amorphous phase of HfSiO₄, reaction Si-O + HBr → Si-Br + H-O of one molecule with one Si-O bond, in the reaction product of one representative 1.63 Å bond between the attacked Si, bound to 4 O, and the leaving O, bridging 1 Si and 1 Hf at 137° / r2SCAN+rVV10 (remark: a learned potential made the glass; other bonds change too; the molecule splits at another bond first) / Si···O separation of the attacked centre and the leaving atom: 4.77 angstrom / Si–Br distance (attacked atom to the molecule's Br): 2.24 angstrom / distance d(Br–H) between the molecule's Br and the H being transferred: 2.06 angstrom / distance between the leaving-group oxygen and the transferring hydrogen: 0.97 angstrom